* the reaction SiI2N(C(CH3)(NCH3))(CH3)* → Me-amd* + SiI2* on Si-terminated MnP-type RhSi(011) (axes b < a < c), Me-amd: N,N'-dimethylacetamidinate: rev-vdW-DF2 TS N···Si distance (bond cleavage) 2.10 Å, magnitude of the TS imaginary frequency with the slab atoms held fixed 92 cm^-1, total net Bader charge of the adsorbed species in the TS geometry -0.32 e, zero-point energy correction to the forward activation energy -0.02 eV
* polar orthorhombic (Pca21) Hf0.5Zr0.5O2 with Al on 6.25% of the cation sites and compensating vacancies on 1.56% of the O sites, (111) film at 0% biaxial strain, one quasi-random Hf15Zr15Al2O63 cell, single domain, axis 1 the long one and 3 along the polarization as counted from fluorite: DFT-LDA (remark: not checked against measurements) stiffness matrix element C44 73 GPa, stiffness matrix element C55 67 GPa, stiffness matrix element C66 110 GPa
* Si-Sn bond breaking by HF(aq) in SiGeSn modeled as a SiH2(OH)-SnH3 cluster, 3 further explicit waters, etchant at 1 mol/L, associative path: DLPNO-CCSD(T)/CBS//B3LYP-D4 plus ωB97M-V/SMD solvation (remark: this method missed its lab check; the change with temperature is unreliable) log10 of the pseudo-first-order Eyring rate constant per bond in s⁻¹ at 80 °C and 1 mol/L etchant 0.9
* CoSn [P6/mmm], slip by [0001] on (01-10), between atomic planes 1.51 Å apart: PBEsol on r2SCAN geometries (remark: not checked against measurements) γ_us (normal relaxation only) 1897 mJ/m²